Calculated properties

At the DFT (r2SCAN) level, W on Ga's site with added H near the interface of amorphous Al2O3 on β-Ga2O3(-201) (0.3 Å into the β-Ga2O3 from interface 1) (remark: one site in one model; shallow levels aren't counted; the passivant doesn't stay bonded at the defect) shows a stable charge with the Fermi level at the VBM of β-Ga2O3 of 4 e and a stable charge with the Fermi level at the CBM of β-Ga2O3 of 1 e.
According to HISS, C on O's site with added H near the interface of amorphous SiO2 on β-Ga2O3(-201) (3.2 Å into the β-Ga2O3 from interface 1) (remark: one site in one model; shallow levels aren't counted; the passivant doesn't stay bonded at the defect; includes a wider rearrangement of the stack; its depth differs with its charge) has a stable charge with the Fermi level at the VBM of β-Ga2O3 of 7 e and a stable charge with the Fermi level at the CBM of β-Ga2O3 of -1 e.